Calculated properties

Calculations on the HCl-mediated splitting of the Ge–O bond in the GeF3-OSi(OH)3 cluster model of germanium silicate in aqueous media (3 extra explicit H2O, [preassociated etchant] = 1 M, associative mechanism) with ωB97M-V/SMD//B3LYP-D4 (remark: this method missed its lab check; the change with temperature is unreliable) yield an effective activation Gibbs energy at 80 °C (maximum rise above the lowest preceding minimum, reactants included) of 29.9 kJ/mol and a log10 of the per-bond transition state theory rate in s⁻¹ at 80 °C with 1 M preformed etchant complex of 8.4.

Calculations on the (H_i–Si_Ge) defect complex in Ge-I (total magnetization (μB): 0 for q = +1, 1 for q = 0) with HISS (remark: one charge is never the lowest (negative U); such values missed their lab check) yield a vertical emission energy for radiative electron capture at charge state +1 of 0.13 eV, a vertical photoionization energy for electron emission from charge state 0 of 0.28 eV, a vertical emission energy for radiative hole capture at charge state 0 of 0.78 eV and a vertical photoionization energy for hole emission from charge state +1 of 0.93 eV.

Calculations on the reaction Rh(cod)(Cp)* + O* → Rh(cod)* + cyclo[CH(O)CHCHCHCH]* on Rh(211) precovered with 7.9 O per nm² (1.78 nm² cell, cod: 1,5-cyclooctadiene) with rev-vdW-DF2 (remark: this method missed its lab check on clean surfaces' barriers; the surface itself rearranges; the layer rearranges into a higher form than its reference, and a lower one may exist; an adsorbate's ring lies on the surface, and has nearly left its metal; the barrier may be too high, as the path starts above the reactants' lowest state; the barrier may be too low, as DFT didn't follow the whole path; DFT didn't follow the whole path) yield a transition-state energy relative to the separately adsorbed reactants of 1.69 eV.

With HSE, we obtain for the (Hf_Zr–Al_Zr) defect complex in monoclinic ZrO2 (charge 0, spin 1/2, about C1 symmetry, nucleus: Zr with 7 O at 2.03 to 2.33 Å, 2.33 Å from the atom with the most spin) (remark: a lower, rearranged state exists) a C_Q(⁹¹Zr) of -35.6 MHz, a quadrupolar asymmetry parameter η_Q of 0.84, a spin density integrated over the atom's Voronoi cell of -0.010 electrons, a net s-electron spin within the atom's projector augmented-wave sphere of -0.002 electrons, a p contribution to the site's PAW-sphere spin magnetisation of -0.001 electrons and an integrated d spin density inside the atomic PAW sphere of -0.007 electrons.

With PBEsol on r2SCAN geometries, we obtain for the point defect Ru_Si in ZrSi2 (Cmcm, no. 63) (most stable of the symmetry-inequivalent sites) (remark: not checked against measurements) a Ru impurity formation energy, referenced to bulk Ru and bulk Si of 0.92 eV.

Calculations on the C interstitial near the Al2O3/4H-SiC(0001) interface (4.0 Å into the amorphous Al2O3 from interface 2, the C face, (000-1), of 4H-SiC against Al2O3, bonded to 1 Al + 2 O at charge +2, bonded to 5 Al at charge -4, Fermi level at the VBM of 4H-SiC, against graphite) with r²SCAN (remark: one site in one model; includes a wider rearrangement of the stack; not checked against measurements) yield a formation energy of the defect with charge q = 0 of 3.16 eV.

Calculations on the band of the O-H stretch of OH bonded to Si (one mode per cell) at the reacting site before the step O-SiMe3* + ZrCp(NMe2)3 → O-Zr(C5H5)(NMe2)2* + SiMe3(NMe2) (earlier: SiMe3(NMe2) binds at O-H and loses NMe2 as HNMe2) on α-cristobalite SiO2(101) with 4.9 single silanols per nm² (1.6 nm² cell) with GGA-PBEsol (remark: such values missed their lab check in r2SCAN+rVV10) yield a harmonic frequency of 3652 1/cm.

With r²SCAN, we obtain for BeO (P63mc, no. 186) (wurtzite phase, under uniaxial tensile stress in the [2-1-10] direction) a min. phonon freq. (15% tensile strain, small-supercell q-points, excl. Γ acoustic modes, imaginary if < 0) of 7.03 THz and a min. phonon freq. (20% tensile strain, small-supercell q-points, excl. Γ acoustic modes, imaginary if < 0) of 5.27 THz.